DFT results

α-cristobalite SiO2(101) with 4.9 single silanols per nm², band of the bend of CH bonded to two C and Hf (the 6th highest in wavenumber of 7 such; one mode per cell) at the reacting site after the step O-H* + Hf(MeCp)2Me(OMe) → O-Hf(MeCp)Me(OMe)* + MeCpH, 1.6 nm² cell by GGA-PBEsol (remark: not checked against measurements; the product may have lower forms; rough, from few k-points) => infrared band strength per cell, summed over the two in-plane axes 11 km/mol
silicon (001) (clean, 2x1 reconstruction), band of the antisymmetric deformation of SiH3 bonded to Sn (2 modes per cell) at the reacting site after the step SiH4(g) → SiH3* + H* (at the two atoms of one dimer (bare Si and bare Sn)), cell area 2.4 nm² by rev-vdW-DF2 (remark: not checked against measurements; the product may have lower forms) => infrared intensity per cell for polarization perpendicular to the surface 7.0 km/mol